With HSE06 on r²SCAN geometries, we obtain for CdTe:Cu (F-43m, N_Cu = 9.0×10²⁰ cm⁻³, 6.25% of Cd sites) (without spin-orbit coupling, r2SCAN+rVV10 cell size and shape kept as before doping, periodically spaced neutral dopants) (remark: not checked against measurements) a hole Fermi energy measured down from the top of the valence band of 0.162 eV and an εc − εF of 1.590 eV.